DFT results

Crystal; System; Functional; Remark; Result
boron–aluminum neutral-atom pair in isolation; lowest electronic state found, relative to the separate atoms; scalar-relativistic CCSD(T); not checked against measurements; "interaction energy (1.3 Å apart) 7.287 eV; interaction energy (1.4 Å apart) 4.002 eV; interaction energy (1.5 Å apart) 1.721 eV; interaction energy (1.6 Å apart) 0.201 eV; interaction energy (1.8 Å apart) -1.338 eV"
monolayer MoS2, with one top S in 16 missing; etch step CHF3(g) → CHF2 (on 1 S) + F (on 2 Mo) (CHF3 breaking its C-F bond), 1.40 nm² cell; r²SCAN+rVV10; not checked against measurements; "adsorption energy before reaction (negative if bound) -0.23 eV; reaction energy (from the separated reactants to the product) 0.91 eV"
short-circuited V(001)/PbTiO3(001)/V(001) capacitor with a tetragonal P4mm film; 17 cation planes thick, ending in TiO2, bcc V strained to fit the film, abrupt single-domain model; PBEsol with a finer k-mesh on r²SCAN+rVV10 geometries; "the same calculation in HSE06 missed its lab check; the electrode is strained by up to 7.9%; sensitive to the k-mesh; carriers spilled into the film in r2SCAN+rVV10, so barriers and fields reflect a pinned band edge, not the interface"; "electron barrier (interface that the polarization points away from) 0.09 eV; electron barrier (interface that the polarization points toward) -0.37 eV; hole barrier (interface that the polarization points away from) 1.55 eV; hole barrier (interface that the polarization points toward) 2.01 eV"
sapphire (Al2O3); C–F complex (C_{Al}–F_{O}), charge +2, C1 symmetry, local vibrational mode: the 2nd highest of 3; r2SCAN; -; "share of the mode's kinetic energy (on the defect's C) 0.75; share of the mode's kinetic energy (on an O 1.30 Å from the defect's C, the higher in share of 2 such) 0.12; share of the mode's kinetic energy (on an O 1.30 Å from the defect's C, the lower in share of 2 such) 0.08; share of the mode's kinetic energy (on an O 1.29 Å from the defect's C) 0.02; angle of the motion from the c axis (for the defect's C) 90 degrees"